Calculated properties

Calculations on orthorhombic Pd2GeIn (C222) with DFT-PBEsol yield a density of states within about 0.2 eV of the Fermi energy of 0.489 states/eV per atom and a mean magnitude of the group velocity on the Fermi surface of 5.804 10⁵ m/s.
With DFT (r2SCAN), we obtain for orthorhombic Rb2Pd3Se4 (Fddd) (+0.5% uniaxial strain along [010]) a calculated Eg of 1.10 eV.